Calculated properties

SrC2N2Se2 (C2/c, #15), -1.2% uniaxial strain parallel to [001] by HSE06@PBE => calculated lowest direct band-gap energy E_dir 4.364 eV